First-principles data

- monoclinic HfO2 (space group P2_1/c, #14), Sc-N pair (Sc_Hf–N_O), charge -1, spin 1/2, on the O site with 4 Hf at a mean 2.20 Å, about C1 symmetry, nucleus: O with 3 Hf at 2.11 to 2.23 Å and 1 Sc at 2.22 Å, 2.75 Å from the atom with the most spin: HSE06 (remark: this charge is never the stable one) net p spin on the atom (in its PAW sphere) 0.022 electrons
- α-quartz SiO2, Sn-P pair (Sn_Si–P_Si), charge 0, spin 1/2, about C1 symmetry, nucleus: O with 1 Si at 1.59 Å and 1 Sn at 1.97 Å, 1.97 Å from the atom with the most spin: HSE06 net p spin on the atom (in its PAW sphere) 0.019 electrons
- ZnO, In-Cu pair (In_Zn–Cu_Zn), charge +1, spin 1/2, about C1 symmetry, nucleus: O with 1 Cu at 1.91 Å and 3 Zn at 1.96 to 1.99 Å, 1.91 Å from the atom with the most spin: HSE06 net p spin on the atom (in its PAW sphere) 0.042 electrons
- monoclinic ZrO2, H-Ta pair (H_i–Ta_Zr), charge -1, spin 1/2, about C1 symmetry, nucleus: O with 2 Zr at 2.03 to 2.16 Å and 1 Ta at 2.07 Å, 2.07 Å from the atom with the most spin: HSE06 net p spin on the atom (in its PAW sphere) -0.002 electrons
- α-Al2O3 (space group R-3c, #167), vacancy-Y pair (Vac_O–Y_Al), charge +1, spin 1/2, about C1 symmetry, nucleus: O with 4 Al at 1.88 to 2.09 Å, 1.94 Å from the atom with the most spin: HSE06 net p spin on the atom (in its PAW sphere) 0.018 electrons